DFT results

## C11H13N5O5 (P1)
r2SCAN+rVV10 results
mean Bader basin volume (C): 6.5 Å³
mean Bader basin volume (H): 4.4 Å³
mean Bader basin volume (O): 15.9 Å³
mean Bader basin volume (N): 14.1 Å³

## Pt3Cu5 (Cmmm)
r²SCAN results
mean Bader basin volume (Pt): 17.2 Å³
mean Bader basin volume (Cu): 10.6 Å³

## Ga4In2Ag5 (C2/m)
r²SCAN results
mean Bader basin volume (Ag): 19.4 Å³
mean Bader basin volume (In): 21.0 Å³
mean Bader basin volume (Ga): 18.0 Å³

## AlGaZn2Ag (P2_1/m)
r²SCAN results
mean Bader basin volume (Ag): 20.8 Å³
mean Bader basin volume (Zn): 15.3 Å³
mean Bader basin volume (Ga): 20.7 Å³
mean Bader basin volume (Al): 12.5 Å³